## ReB3 (rhenium triboride) [P-3m1]
r²SCAN results
G-modulus: 260 GPa
Young's modulus of elasticity: 620 GPa

## ZrZnAl2 [P4/mmm]
r²SCAN results
G-modulus: 86 GPa
Young's modulus of elasticity: 205 GPa

## CsMgP [P4/nmm]
r2SCAN+rVV10 results
G-modulus: 21 GPa
Young's modulus of elasticity: 51 GPa

## Sc2Hf3Co3Cu2Sn2Sb3 [R3m]
r²SCAN results
G-modulus: 80 GPa
Young's modulus of elasticity: 197 GPa

## TaW4 [I4/mmm]
r²SCAN results
G-modulus: 141 GPa
Young's modulus of elasticity: 364 GPa
experimental value: Ta0.2W0.8 (alloy, Im-3m): Young's modulus 321 GPa (polycrystal, powder metallurgy, read from smoothed curve)

## Ti4Au3N2 [P63/mmc]
r²SCAN results
G-modulus: 65 GPa
Young's modulus of elasticity: 174 GPa

## Mn5RhIr4Pd [P4/mmm]
r²SCAN results
G-modulus: 126 GPa
Young's modulus of elasticity: 315 GPa

## MgSc2Ga2O7 [Pm]
r²SCAN results
G-modulus: 80 GPa
Young's modulus of elasticity: 208 GPa